First-principles data

Calculations on the reaction N-SiBr3* + NH3 → N-SiBr2(NH2)* + HBr (co-reactant's ligand exchange; following N-H* + SiBr4 → N-SiBr3* + HBr; the grafted Si is bonded to one NH of the surface) on β-Si3N4(0001) with 6.0 NH2 and 6.0 NH per nm² (1.50 nm² cell) with HSE06-D3(BJ)//r2SCAN+rVV10 (remark: r2SCAN+rVV10 missed its lab check on barriers) yield a forward barrier from the adsorbed state of 0.57 eV, an energy of the transition state with respect to the infinitely separated reactants of 0.17 eV, a reverse activation energy from an intermediate of 0.46 eV and an overall energy barrier including desorption (largest rise from any state to a subsequent one) of 0.74 eV.
Calculations on the etch step (*O)3Si(OH) + HF(g) + HF(g) → (*O)2SiF(OH) + *OH + HF(g) (HF breaking the Si-O back bond, with a second HF as the proton's relay) on amorphous SiO2 with 1.4 free OH per nm² (at the Si that starts bonded to O at 1.62, O at 1.63, O at 1.65 and O at 1.66 Å, whose 1.66 Å bond breaks, 1.45 nm² cell) with HSE06-D3(BJ)//r2SCAN+rVV10 with a ωB97M-V cluster correction (remark: r2SCAN+rVV10 missed its lab check on barriers; a higher saddle may lie on the way; one patch of a glass that a learned potential made; one site of one small amorphous model; the barrier may be largely the molecule's release from another site; the surface is metastable, as it has a lower form) yield a forward barrier from the adsorbed state of 1.17 eV.